Simulation summary

DFT (LDA) predicts that a Si dopant on a Ga site (site 5 of 8) in ordered GaSe<sub>0.625</sub>S<sub>0.375</sub> [P3m1] (12.5% Si) (remark: doubtful) has a total magnetic moment per cell of 0.096 μ_B and a maximum local spin moment of 0.012 μ_B.
DFT-PBE gives a neutral Si interstitial in ordered Ge<sub>0.2</sub>Si<sub>0.8</sub> [Cm] (30-atom cell) a computed highest occupied to lowest unoccupied eigenvalue gap of 0.000 eV.
DFT-PBE predicts that a neutral S vacancy in a sheet of SnSSe (36-atom cell) has a vertical distance between the top and bottom atoms of 3.523 Å, an average outward displacement of the defect's nearest neighbors of 0.150 Å and a max. displacement of host atoms of 0.554 Å.
DFT-r2SCAN gives a neutral Al antisite on the Ag site (site 2 of 2) in silver aluminum gallium selenide (Ag<sub>2</sub>AlGaSe<sub>4</sub>) [I-4] (40-atom cell, from the pure elements) (remark: doubtful) a ΔE<sub>f</sub> of 1.79 eV.
DFT-PBE gives a neutral O monovacancy (site 1 of 2) in ordered Ge<sub>0.5</sub>Si<sub>0.5</sub>O<sub>2</sub> [C222<sub>1</sub>] (24-atom cell) an average outward displacement of the defect's nearest neighbors of -0.286 Å and a max. displacement of host atoms of 0.487 Å.
DFT-PBEsol predicts that ScInSiGeO7 [P1] has a computed largest gap near E<sub>F</sub> of 3.336 eV and a computed highest occupied to lowest unoccupied eigenvalue gap of 3.336 eV.
DFT-r2SCAN predicts that Ca substituting for La in La2Zn17 [R-3m] (1 in 4) has a substitution energy E<sub>sub</sub> of 0.94 eV.
PET-OMat-S (machine-learned potential) gives the (100) surface of cobalt palladium germanide (CoPdGe) [P4/nmm] (7.1 Å film) a surface energy σ of 1.48 J/m2.